Simulation summary

With r2SCAN+U, we obtain for Mn6O9Y2 [P-31m] a magnetic moment of 0.00 μB per atom. With r2SCAN, we obtain for B2Fe2Sc [I4/mmm] (remark: the magnetic order is undecided) a magnetic moment of 0.69 μB per atom.